Computed values

protoenstatite (MgSiO3) by r2SCAN → high-frequency edge of the phonon DOS 1158 1/cm, mean phonon frequency 496 1/cm, T_D derived from the average phonon frequency 952 K, max. phononic bandgap width 138 1/cm, vibrational zero-point energy 92.3 meV atom⁻¹, specific heat c_v at 298 K 0.803 J g⁻¹ K⁻¹; vs experimental value: MgSiO3 (enstatite, Pbca): Debye temperature = 734 K (298 K, from elastic constants)
Rb2CeSc2S6 (space group C2/m) by r²SCAN+rVV10 → high-frequency edge of the phonon DOS 346 1/cm, highest Γ-point LO phonon wavenumber 346 1/cm, mean phonon frequency 184 1/cm, T_D derived from the average phonon frequency 354 K, max. phononic bandgap width 0 1/cm, vibrational zero-point energy 34.3 meV atom⁻¹
alpha-K2AgF4 by r2SCAN (remark: has imaginary modes; may be too low, without LO-TO splitting) → high-frequency edge of the phonon DOS 433 1/cm
Gd2SnI2 (space group P-3m1) by r²SCAN+rVV10 (remark: may be too low, without LO-TO splitting) → high-frequency edge of the phonon DOS 172 1/cm
MgCoFe4O8 (space group R3m) by r²SCAN+U → high-frequency edge of the phonon DOS 686 1/cm, highest Γ-point LO phonon wavenumber 680 1/cm, mean phonon frequency 366 1/cm, T_D derived from the average phonon frequency 701 K, max. phononic bandgap width 0 1/cm, vibrational zero-point energy 68.0 meV atom⁻¹
BeAl2O4 (space group Pnma) by r2SCAN → high-frequency edge of the phonon DOS 1099 1/cm, highest Γ-point LO phonon wavenumber 1099 1/cm, mean phonon frequency 540 1/cm, T_D derived from the average phonon frequency 1035 K, max. phononic bandgap width 0 1/cm, vibrational zero-point energy 100.4 meV atom⁻¹; vs experimental value: Debye temperature = 1072.1 K (olivine, 298 K, from elastic constants, ultrasonic pulse)
HoSeF (space group Pnma) by r2SCAN → high-frequency edge of the phonon DOS 476 1/cm, mean phonon frequency 182 1/cm, T_D derived from the average phonon frequency 349 K, max. phononic bandgap width 34 1/cm, vibrational zero-point energy 33.9 meV atom⁻¹, specific heat c_v at 298 K 0.262 J g⁻¹ K⁻¹
21H-SiC by r2SCAN → high-frequency edge of the phonon DOS 978 1/cm, highest Γ-point LO phonon wavenumber 978 1/cm, mean phonon frequency 602 1/cm, T_D derived from the average phonon frequency 1156 K, max. phononic bandgap width 107 1/cm, vibrational zero-point energy 112.0 meV atom⁻¹; vs experimental value: SiC (3C, F-43m): Debye temperature = 1200 K (300 K); SiC (phase not stated): zone-centre LO phonon = 970 cm⁻¹ (infrared lattice spectrum)